DFT results

| Formula | Symmetry | System | Functional | Remark | Result |
|---|---|---|---|---|---|
| HfNb2VO8 | Cmmm | - | PBEsol | doubtful: the average over energy may be far from the value at the Fermi level itself, and can even change the other way | average DOS within approximately ±0.4 eV of the Fermi level 0.404 states/eV per atom |
| CCr<sub>4</sub>Mo<sub>4</sub>N<sub>7</sub> | P3m1 | - | PBEsol | doubtful | average DOS within approximately ±0.4 eV of the Fermi level 0.568 states/eV per atom |
| Mn<sub>3</sub>O<sub>8</sub>V | Pmmm | +1.5% biaxial strain parallel to (010) | PBE | doubtful | average DOS within approximately ±0.4 eV of the Fermi level 0.251 states/eV per atom; spin polarization around the Fermi energy 35.36 %; maximum local spin moment 2.470 Bohr magnetons; strain energy per atom 6.692 meV per atom; average in-plane stress (tensile positive) 7.332 GPa |
| B<sub>3</sub>Ni<sub>4</sub> | Pnma | -2% biaxial strain parallel to (001) | PBEsol | - | average DOS within approximately ±0.4 eV of the Fermi level 0.336 states/eV per atom; strain energy per atom 9.262 meV per atom; average in-plane stress (tensile positive) -9.225 GPa |
| Hf4AlN3 | P63/mmc | - | PBEsol | - | average DOS within approximately ±0.4 eV of the Fermi level 0.237 states/eV per atom |
| C14 Laves phase CaLi2 | P63/mmc | - | r²SCAN | - | average DOS within approximately ±0.4 eV of the Fermi level 0.647 states/eV per atom |
| RuCo2PtSi8 | Pmmm | - | optB86b-vdW | - | average DOS within approximately ±0.4 eV of the Fermi level 0.330 states/eV per atom |
| ZrTa3Nb4N8 | P3m1 | +1% biaxial strain in the (0001) plane | rev-vdW-DF2 | - | average DOS within approximately ±0.4 eV of the Fermi level 0.240 states/eV per atom |